{"formula": "MoZnInF6", "sg": "P312, trigonal", "xc": "GGA-PBEsol", "remark": "without LO-TO splitting", "ω_max(Γ) [1/cm]": 484}
{"formula": "NiAu2Zn3", "sg": "P4/mmm, tetragonal", "xc": "PET-OMat-S (machine-learned potential)", "remark": "without LO-TO splitting", "ω_max(Γ) [1/cm]": 203}
{"formula": "SrPdAuSn2", "sg": "P4/nmm, tetragonal", "xc": "PET-MAD-S 1.6 (machine-learned potential)", "remark": "without LO-TO splitting", "ω_max(Γ) [1/cm]": 183}
{"formula": "BaAuAgGe2", "sg": "I-4m2", "xc": "PET-MAD-S 1.6 (machine-learned potential)", "remark": "without LO-TO splitting", "ω_max(Γ) [1/cm]": 190}
{"formula": "KTaN2", "sg": "I-42d, tetragonal", "xc": "GGA-PBEsol", "remark": "without LO-TO splitting", "ω_max(Γ) [1/cm]": 1023}
{"formula": "SnGeSeTe", "sg": "Cc", "xc": "GGA-PBEsol", "remark": "without LO-TO splitting", "ω_max(Γ) [1/cm]": 156}
{"formula": "W3B2", "sg": "P4/mbm, tetragonal", "xc": "GGA-PBEsol", "remark": "without LO-TO splitting", "ω_max(Γ) [1/cm]": 590}
{"formula": "Sc2HfP2", "sg": "P4/mbm, tetragonal", "xc": "GGA-PBEsol", "remark": "without LO-TO splitting", "ω_max(Γ) [1/cm]": 334}
{"formula": "YVGe", "sg": "P4/nmm", "xc": "MACE-MPA-0 (machine-learned potential)", "remark": "without LO-TO splitting", "ω_max(Γ) [1/cm]": 214}
{"formula": "SrNi2Sb2", "sg": "P4/nmm, tetragonal", "xc": "PET-OMat-S (machine-learned potential)", "remark": "without LO-TO splitting", "ω_max(Γ) [1/cm]": 199}
{"formula": "HgGeSe", "sg": "P3m1", "xc": "GGA-PBEsol", "remark": "without LO-TO splitting", "ω_max(Γ) [1/cm]": 186}
{"formula": "TiW4", "sg": "I4/m, tetragonal", "xc": "GGA-PBEsol", "remark": "without LO-TO splitting", "ω_max(Γ) [1/cm]": 296}
{"formula": "Pd7Ag6", "sg": "R-3m", "xc": "PET-MAD-S 1.6 (machine-learned potential)", "remark": "without LO-TO splitting", "ω_max(Γ) [1/cm]": 296}
{"formula": "Ir3Co4", "sg": "I4/mmm, tetragonal", "xc": "PET-OMat-S (machine-learned potential)", "remark": "without LO-TO splitting", "ω_max(Γ) [1/cm]": 247}
{"formula": "TiTaMo2", "sg": "Cmcm, orthorhombic", "xc": "GGA-PBEsol", "remark": "without LO-TO splitting", "ω_max(Γ) [1/cm]": 268}
{"formula": "InAl3BAs5", "sg": "R3m, rhombohedral", "xc": "PET-OMAD-S (machine-learned potential)", "remark": "without LO-TO splitting", "ω_max(Γ) [1/cm]": 615}